Simulation summary

polar o-phase (Pca21) HfO2 (010) film with 2 layers of metal ions and vacuum on both sides, polar axis [001], F-substituted surfaces, 2 O per 26 Å² on each face exchanged for 2 F apiece by r2SCAN on r2SCAN+rVV10 geometries (remark: not checked against measurements; the film left that phase as it relaxed, and what it became depends on the search) => excess energy per surface area (mean of both faces, relative to the crystal and free HF and H2O at 0 K) -1.594 J/m², energy relative to the bulk monoclinic (P21/c) phase and free HF and H2O at 0 K -1247.4 meV per cation, energy change from the bare film (per O replaced by 2 F, taking up HF and giving off H2O, negative if favorable) -2.915 eV, magnitude of the difference between its faces' vacuum levels 0.00 eV
polar o-phase (Pca21) ZrO2 (101) film with 8 layers of metal ions and vacuum on both sides, polar c axis, 1×2 supercell, 1 F⁻ adsorbed on the positive surface and as many O replaced by F on the negative surface per 74 Å² cell by r2SCAN+rVV10 (remark: not checked against measurements; includes the effect of the field from its faces' net charge) => excess energy per surface area (mean of both faces, relative to the crystal and free HF and H2O at 0 K) 1.612 J/m², energy relative to the bulk monoclinic (P21/c) phase and free HF and H2O at 0 K 501.1 meV per cation, energy change from the bare film (per pair of charges put on the faces, taking up HF and giving off H2O, negative if favorable) -4.918 eV